strontium nickel germanide (Sr₂Ni₃Ge₂) [R-3m] was studied in DFT (r2SCAN), where its magnetic moment per atom equals 0.00 μB/atom. Within DFT (r2SCAN), BaPt3Au2 [P6/mmm] is found to have a magnetic moment per atom of 0.00 μB/atom. Zr6BeAs2 [P-62m] was studied in DFT (r2SCAN), where its magnetic moment per atom equals 0.00 μB/atom. rubidium sodium indium telluride (RbNaIn₂Te₄) [R-3m] was studied in r2SCAN+rVV10, where its magnetic moment per atom equals 0.00 μB/atom. scandium magnesium hydride (ScMg₂H₆) [I4/mmm] was studied in DFT (PBE), where its magnetic moment per atom equals 0.00 μB/atom. Within r2SCAN+rVV10, rubidium lithium beryllium oxide (RbLiBeO₂) [Pbcm] is found to have a magnetic moment per atom of 0.00 μB/atom. Within r2SCAN+rVV10, RhI2Cl [C2/c] is found to have a magnetic moment per atom of 0.00 μB/atom. Within DFT (r2SCAN), lanthanum gold zinc germanide (LaAu₂ZnGe) [I4mm] is found to have a magnetic moment per atom of 0.00 μB/atom. Within DFT (r2SCAN), the Rb-Sr-Cd compound RbSrCd₄ [Pmma] is found to have a magnetic moment per atom of 0.00 μB/atom. Within r2SCAN+rVV10, copper gallium iodide (CuGaI₄) [P-42c] is found to have a magnetic moment per atom of 0.00 μB/atom. potassium cobalt fluoride (K₂CoF₆) [Fm-3m] was studied in r2SCAN+U, where its magnetic moment per atom equals 0.56 μB/atom. Ni3Sn-type Ti₃In was studied in DFT (PBE), where its magnetic moment per atom equals 0.00 μB/atom. Within DFT (PBE), Be₂(HSO₄)₂(SO₄) [C2] is found to have a magnetic moment per atom of 0.00 μB/atom. Within DFT (r2SCAN), strontium arsenide (Sr₂As) [I4/mmm] is found to have a magnetic moment per atom of 0.00 μB/atom. anti-CdI2-type tantalum hemicarbide was studied in r2SCAN+rVV10, where its magnetic moment per atom equals 0.00 μB/atom. TlCd₂SbTe₄ [R-3m] was studied in r2SCAN+rVV10, where its magnetic moment per atom equals 0.00 μB/atom. Within DFT (r2SCAN), niobium(III) oxide [P4/m] is found to have a magnetic moment per atom of 0.00 μB/atom. Within DFT (r2SCAN), the Pa-Os-Ir compound Pa₂OsIr [Amm2] is found to have a magnetic moment per atom of 0.00 μB/atom. Within HSE06+D3, thallium lutetium yttrium oxide (Tl₂LuYO₄) [P3m1] is found to have a magnetic moment per atom of 0.00 μB/atom. Within r2SCAN+D4, phosphane [P2₁3] is found to have a magnetic moment per atom of 0.00 μB/atom. Cu2ZnSiPo4 [I-4] was studied in HSEsol, where its magnetic moment per atom equals 0.00 μB/atom. Within r2SCAN+U, cesium potassium cobalt oxide (CsKCoO₃) [Cmcm] is found to have a magnetic moment per atom of 0.00 μB/atom. K4NiP2 [R-3m] was studied in r2SCAN+rVV10, where its magnetic moment per atom equals 0.00 μB/atom. Within hybrid DFT (HSE06), alpha-magnesium sulfate is found to have a magnetic moment per atom of 0.00 μB/atom. YSbSi₂Se₆ [R3] was studied in rev-vdW-DF2, where its magnetic moment per atom equals 0.00 μB/atom. TlCuTe [P4/nmm] was studied in r2SCAN+rVV10, where its magnetic moment per atom equals 0.00 μB/atom. Within DFT (r2SCAN), LuRuCdH6 [F-43m] is found to have a magnetic moment per atom of 0.00 μB/atom. aluminum molybdenum fluoride (AlMoF₆) [Fm-3m] was studied in DFT (PBE), where its magnetic moment per atom equals 0.00 μB/atom. KAuTe [Cmme] was studied in DFT (r2SCAN), where its magnetic moment per atom equals 0.00 μB/atom. Within DFT (PBE), Pt13Ga5 [C2/m] is found to have a magnetic moment per atom of 0.00 μB/atom. TiS2 [P21/c] was studied in DFT (PBE), where its magnetic moment per atom equals 0.00 μB/atom. Within r2SCAN+rVV10, Ta2NiB2Se [Pmmn] is found to have a magnetic moment per atom of 0.00 μB/atom.